Computed values

Crystal; Symmetry; System; Functional; Remark; Result
a-SiO2, surface OH number density = 4.1 per nm²; -; "etch step (*O)2SiF2 + HCl(g) + H2O(g) → (*O)SiClF2 + *OH + H2O(g) (HCl breaking the Si-O back bond, with H2O as the proton's relay; once the site has reacted with 1 HF), at a site where one Si atom starts bonded to F at 1.57, F at 1.58, O at 1.59, O at 1.61 Å, 1.45 nm² cell"; ωB97M-V//r²SCAN+rVV10; "not checked against measurements; one patch of a glass that a learned potential made; one site of one small amorphous model; the surface is metastable, as it has a lower form"; "co-adsorption energy of both molecules before reaction (negative if bound) -1.03 eV; reaction energy (from the separated reactants to the separated products) 0.01 eV; reaction energy (from the separated reactants to the separated products, at the best site found) -0.08 eV; reaction energy (from the separated reactants to the adsorbed products, before desorption) -0.47 eV; desorption energy of the gaseous product 0.48 eV"
a shorted capacitor of polar (Pca21) Hf0.5Zr0.5O2 (001) between Rh(111) electrodes; -; 8 cation planes thick, ordered alloy, fcc Rh strained to fit the film, abrupt single-domain model, polarization counted from cubic fluorite; LDA on r²SCAN+rVV10 geometries; "not checked against measurements; the electrode is strained by up to 5.4%"; out-of-plane electric field in the film (negative if it opposes the polarization) 1.3 MV/cm
CoCp2 adsorbed on amorphous InGaZnO4 with 6.9 OH per nm²; -; coverage 0.86 per nm², intact; r²SCAN+rVV10; "the gap nearly closes, so it's sensitive to the cell and method; one small patch, and a learned potential made the glass; the surface is metastable, as it has a lower form"; "deformation energy of the surface 0.18 eV; deformation energy of the adsorbate 0.06 eV; interaction energy of the deformed adsorbate and surface -1.28 eV; nonlocal dispersion term of the adsorption energy -0.52 eV"
Si–O scission by HF(aq) + H3O⁺(aq) in the Si(OH)3-OGe(OH)3 cluster representing the oxide of SiGe; -; 3 further explicit waters, etchant at 1 mol/L, its parts already together, associative path; LC-ωPBE-D3(BJ)/SMD//B3LYP-D4; this method missed its lab check; "Gibbs energy barrier at 25 °C (largest rise from the reactants or any minimum reached first) 60.9 kJ/mol; log10 of the Eyring rate per bond in s⁻¹ (25 °C, 1 mol/L of preassociated etchant) 2.1"
Ir; Fm-3m; point defect V_Ir; LAK + defect scattering theory; -; residual resistivity in the dilute limit 4.60 μΩ cm per at.%
β-Ga2O3; C2/m; point defect Au_Ga, on the 4i site with 6 O neighbours at a mean 2.00 Å; DD-RSH-CAM; -; "highest stable charge 2 e; lowest stable charge -2 e"
monoclinic ZrO2; P21/c; F on O's site next to interstitial F, charge 0, on the O site with 3 Zr at 2.05 to 2.16 Å, atom: F with 1 F at 2.24 Å, 3 Zr at 2.27 to 2.44 Å and 7 O at 2.39 to 2.87 Å, part of the defect; r²SCAN ΔSCF; such values missed their lab check, which had only other elements; "core-level F 1s binding-energy shift (relative to F on O's site at charge +1) -1.62 eV; initial-state part of the F 1s shift (relative to F on O's site at charge +1) -1.44 eV; final-state (screening) part of the F 1s shift (relative to F on O's site at charge +1) -0.18 eV"
reaction HCOOH* + Cl* → HCOO* + HCl* on Mo(110) precovered with 5.3 Cl per nm²; -; 1.12 nm² cell; rev-vdW-DF2; "this method missed its lab check on clean surfaces' barriers; only an estimate, as no saddle converged"; energy of the transition state less that on the clean surface, both relative to the gas 0.73 eV
CoSi2; Fm-3m; fluorite-type structure, in shear on (001) along [110], other stresses relaxed; DFT-r2SCAN; past the first instability in r2SCAN; lowest phonon frequency (over a small supercell's wavevectors without the translations, negative if imaginary, at 14% shear strain) -1.75 THz
clean MgO(100) surface; -; "etch step *Mg + *OH + HCl(g) → *Mg-Cl + H2O(g) (HCl turning OH into H2O; once the site has reacted with 1 HCl), 1.41 nm² cell"; rev-vdW-DF2//r²SCAN+rVV10; "not checked against measurements; the product is barely a minimum"; reverse barrier (from the adsorbed products) 0.00 eV
RuH(PF2)2* → Ru(PF2)2* + H* on Ru(0001); -; -; rev-vdW-DF2; this method puts whole depositions too far uphill; reaction energy (each species adsorbed separately) -0.19 eV
the reaction Zr(CH3)* → Zr* + CH3* on Si-terminated ZrSi2(021) (axes c < a < b); -; -; rev-vdW-DF2; an earlier saddle may be higher; "Zr-C distance in the transition state (breaking bond) 3.39 Å; magnitude of the transition state's imaginary frequency (rigid slab) 76 cm-1; net Bader charge on the adsorbate in the transition state 0.38 e; zero-point correction to the forward barrier 0.06 eV"
a single Ni adatom on two layers of pseudomorphic Ni on Cu(111); -; -; transition-state theory on r²SCAN+rVV10 with PBEsol's prefactor; "not checked against measurements; the added element's arrangement is assumed; only a scale, as the barrier is under 3 kT"; "rate per path of hopping in the easiest direction (100 °C) 1.8e+11 s⁻¹; rate per path of hopping in the easiest direction (250 °C) 3.9e+11 s⁻¹; rate per path of hopping in the easiest direction (400 °C) 6e+11 s⁻¹"
an O vacancy in amorphous In-Ga oxide (In:Ga = 1:1); -; 180-atom sample no. 4; DFT-HSE06; "a learned potential made the glass; not checked against measurements; the RPA puts such levels lower in energy; corrected for the glass's own relaxation"; transition level below conduction band (+2/0, between each charge's most stable site) -0.05 eV
gas-phase reaction IrH(CO)4 → Ir(CO)4 + H; -; -; a collision-limit estimate on PBE0-D3(BJ) with Lindemann falloff; not checked against measurements; log10 of an upper bound on the rate constant in s⁻¹ (300 °C, in 100 Pa of N2) -10.2
elementary step WOF4* + SiI3* → WOF3* + SiFI3* on Si-terminated tetragonal WSi2(112); -; -; RPBE//rev-vdW-DF2; further bonds break past the saddle; activation barrier from the separately adsorbed reactants 0.70 eV